First-principles data

| compound | symmetry | system | theory | remark | electron affinity [eV] |
|---|---|---|---|---|---|
| ordered In0.5Ga0.5Sb | P3m1, #156 | (11-20) slab, 8.9 Å thin film | HSE | - | 3.6 |
| Ga6TeSe2S3 | - | sheet | r²SCAN | doubtful | 3.9 |
| HfSSe | R3m, #160 | freestanding sheet, 3-layer stack | PBE0@PBE | doubtful | 5.4 |
| SiS2 | - | freestanding sheet | GGA-PBE | - | 3.2 |
| tetragonal BaWO4 | - | (001) slab, 9.7 Å thin film | HSE06@PBE | - | 1.9 |
| NaFeF3 | Cmcm, #63 | (110) slab, 6.0 Å thin film | GGA-PBE | - | 3.5 |
| As2Te3 | - | sheet | HSE03 | - | 4.1 |
| InAl2AsSb2 | Cm, #8 | (010) slab, 8.7 Å thin film | HSE06+D3(BJ) | - | 3.7 |
| Cd3SSe2 | Imm2, #44 | (010) slab, 6.4 Å thin film | GGA-PBE | - | 4.2 |
| ordered Rb0.5K0.5CuO2 | Amm2, #38 | (010) slab, 9.4 Å thin film | PW91 | - | 3.2 |
| CdHfO3 | C2/m, #12 | (001) slab, 7.1 Å thin film | r²SCAN | - | 3.2 |
| ordered Si0.5Ge0.5O2 | Cmmm, #65 | (100) slab, 9.2 Å thin film | HSE06@PBE | - | 5.0 |
| 2H delafossite CuInO2 | - | (11-20) slab, 5.0 Å thin film | GGA-PBE | - | 4.4 |
| ordered W0.5Mo0.5TeSe | - | freestanding sheet | HSE06@PBE | - | 3.2 |
| 2H-SiC | - | (10-10) slab, hydrogen-terminated film, 8.0 Å thick | PBE+D3 | - | 2.0 |
| ordered HfNCl0.5Br0.5 | R3m, #160 | freestanding sheet, 2-layer stack | r²SCAN+rVV10 | doubtful | 4.2 |